Calculated properties

## amorphous In-Zn oxide (In:Zn = 2:1), O atom (bonded to 3 In; 3.39 Å from the defect) at an O vacancy (charge +2; the missing O was bonded to 4 In and 1 Zn; nearest metals In at 2.3 Å, In at 2.3 Å, Zn at 2.4 Å, In at 2.4 Å and In at 2.5 Å)
HSE06 on r²SCAN geometries results
remark: such values missed their lab check; a learned potential made the glass
quadrupole coupling C_Q of ¹⁷O: 4.04 MHz

## In-Ga-O in the amorphous phase (In:Ga at. ratio 2:1), O atom (bonded to 2 In and 2 Ga at 1.99 to 2.20 Å), defect-free, melt-quenched sample 4
r2SCAN results
remark: such values missed their lab check; a learned potential made the glass
quadrupole coupling C_Q of ¹⁷O: -2.72 MHz
field-gradient asymmetry η: 0.24

## Ga-Zn-O in the amorphous phase (Ga:Zn at. ratio 1:5), O atom (bonded to 4 Zn; 3.13 Å from the defect) at interstitial H (charge -1; as a hydroxyl; nearest metals Zn at 2.3 Å, Zn at 2.4 Å, Zn at 2.5 Å, Ga at 2.5 Å and Zn at 2.7 Å)
LAK on r²SCAN geometries results
remark: such values missed their lab check; a learned potential made the glass; metals trap two of the electrons, and in HSE06 such forms are almost never as stable as charge +1; includes a lasting rearrangement of the glass
quadrupole coupling C_Q of ¹⁷O: -1.09 MHz

## In-Ga-O in the amorphous phase (In:Ga at. ratio 3:1), O atom (bonded to 3 In at 2.05 to 2.10 Å), defect-free, melt-quenched sample 7
HSE06 on r²SCAN geometries results
remark: such values missed their lab check; a learned potential made the glass
quadrupole coupling C_Q of ¹⁷O: 4.74 MHz

## amorphous Ga-Zn oxide (Ga:Zn = 2:1), O atom (bonded to 2 Ga and 1 Zn; 3.43 Å from the defect) at an O vacancy holding two H (charge +2; as one H on metal and a hydroxyl; the missing O was bonded to 2 Ga and 1 Zn; nearest metals Zn at 1.7 Å, Ga at 1.8 Å, Ga at 3.1 Å, Ga at 3.3 Å and Ga at 3.3 Å)
HSE06 on r²SCAN geometries results
remark: such values missed their lab check; a learned potential made the glass; includes a lasting rearrangement of the glass
quadrupole coupling C_Q of ¹⁷O: 5.05 MHz

## amorphous 3:2:1 indium-gallium-zinc oxide, O atom (bonded to 1 In and 2 Ga; 3.82 Å from the defect) at an O vacancy (charge 0; the missing O was bonded to 1 In and 2 Ga; nearest metals In at 1.7 Å, Ga at 1.8 Å, Ga at 2.6 Å, Ga at 3.1 Å and In at 3.8 Å)
HSE06 on r²SCAN geometries results
remark: such values missed their lab check; a learned potential made the glass
quadrupole coupling C_Q of ¹⁷O: 6.23 MHz

## amorphous 1:1:4 indium-gallium-zinc oxide, O atom (bonded to 1 Ga and 3 Zn; 3.88 Å from the defect) at interstitial H (charge -1; as a hydroxyl; nearest metals Zn at 2.5 Å, Zn at 2.5 Å, Zn at 2.5 Å, Zn at 2.8 Å and Ga at 3.2 Å)
LAK on r²SCAN geometries results
remark: such values missed their lab check; a learned potential made the glass; it may ionize in a larger cell; metals trap two of the electrons, and in HSE06 such forms are almost never as stable as charge +1
quadrupole coupling C_Q of ¹⁷O: 2.31 MHz

## amorphous 3:1:1 indium-gallium-zinc oxide, O atom (bonded to 1 In and 2 Ga at 1.88 to 2.17 Å), defect-free, melt-quenched sample 5
r2SCAN results
remark: such values missed their lab check; a learned potential made the glass
quadrupole coupling C_Q of ¹⁷O: 5.38 MHz
field-gradient asymmetry η: 0.78

## In-Ga-O in the amorphous phase (In:Ga at. ratio 1:5), O atom (bonded to 1 In and 2 Ga at 1.78 to 2.11 Å), defect-free, melt-quenched sample 3
r2SCAN results
remark: such values missed their lab check; a learned potential made the glass
quadrupole coupling C_Q of ¹⁷O: 5.70 MHz
field-gradient asymmetry η: 0.14

## In-Ga-O in the amorphous phase (In:Ga at. ratio 1:1), O atom (bonded to 1 In and 2 Ga; 3.02 Å from the defect) at an O vacancy with one H 3.2 Å away (charge -1; as H on metal; the missing O was bonded to 1 In and 2 Ga; the metals nearest to the vacant site are In at 1.7 Å, Ga at 1.7 Å, Ga at 2.2 Å, Ga at 2.6 Å and Ga at 3.5 Å)
HSE06 on r²SCAN geometries results
remark: such values missed their lab check; a learned potential made the glass; metals trap two of the electrons, and in HSE06 such forms are almost never as stable as charge +1; includes a lasting rearrangement of the glass
quadrupole coupling C_Q of ¹⁷O: 5.29 MHz

## amorphous 10:1:1 indium-gallium-zinc oxide, O atom (bonded to 3 In and 1 Zn at 2.01 to 2.18 Å), defect-free, melt-quenched sample 7
r2SCAN results
remark: such values missed their lab check; a learned potential made the glass; the sign means little, as η is near 1
quadrupole coupling C_Q of ¹⁷O: 2.53 MHz
field-gradient asymmetry η: 0.94

## amorphous InGaZnO4 (cooled at 3 K/ps), O atom (bonded to 2 In and 2 Zn; 2.62 Å from the defect) at an O vacancy holding one H (charge -1; as H on metal; the missing O was bonded to 2 In and 2 Zn; nearest metals In at 1.7 Å, Zn at 1.9 Å, In at 2.1 Å, Zn at 2.4 Å and Ga at 3.4 Å)
HSE06 on r²SCAN geometries results
remark: such values missed their lab check; a learned potential made the glass; it may ionize in a larger cell; metals trap two of the electrons, and in HSE06 such forms are almost never as stable as charge +1
quadrupole coupling C_Q of ¹⁷O: 2.42 MHz

## amorphous 5:1:3 indium-gallium-zinc oxide, O atom (bonded to 1 In, 1 Ga and 2 Zn; 2.53 Å from the defect) at an O vacancy with one H 2.4 Å away (charge -1; as H on metal; the missing O was bonded to 2 In, 1 Ga and 1 Zn; the metals nearest to the vacant site are In at 1.5 Å, In at 1.8 Å, Zn at 2.6 Å, Ga at 2.9 Å and Zn at 3.7 Å)
LAK on r²SCAN geometries results
remark: such values missed their lab check; a learned potential made the glass; it may ionize in a larger cell; metals trap two of the electrons, and in HSE06 such forms are almost never as stable as charge +1
quadrupole coupling C_Q of ¹⁷O: 3.60 MHz

## amorphous 1:2:1 indium-gallium-zinc oxide, O atom (bonded to 2 Ga and 1 Zn at 1.83 to 1.92 Å), defect-free, melt-quenched sample 5
r2SCAN results
remark: such values missed their lab check; a learned potential made the glass
quadrupole coupling C_Q of ¹⁷O: -4.20 MHz
field-gradient asymmetry η: 0.83

## amorphous 2:1:3 indium-gallium-zinc oxide, O atom (bonded to 1 In and 2 Zn; 3.29 Å from the defect) at interstitial H (charge -1; as a hydroxyl; nearest metals Zn at 2.5 Å, Ga at 2.7 Å, Zn at 2.7 Å, In at 2.9 Å and In at 2.9 Å)
r2SCAN results
remark: such values missed their lab check; a learned potential made the glass; it may ionize in a larger cell; metals trap two of the electrons, and in HSE06 such forms are almost never as stable as charge +1; includes a lasting rearrangement of the glass
quadrupole coupling C_Q of ¹⁷O: 3.32 MHz
field-gradient asymmetry η: 0.43

## In-Zn-O in the amorphous phase (In:Zn at. ratio 1:1), O atom (bonded to 4 In; 2.53 Å from the defect) at an O vacancy holding two H (charge 0; as two H on metals; the missing O was bonded to 2 In and 2 Zn; nearest metals Zn at 2.0 Å, In at 2.1 Å, Zn at 2.5 Å, In at 2.7 Å and In at 3.4 Å)
LAK on r²SCAN geometries results
remark: such values missed their lab check; a learned potential made the glass; the structure isn't a minimum in HSE06
quadrupole coupling C_Q of ¹⁷O: 1.99 MHz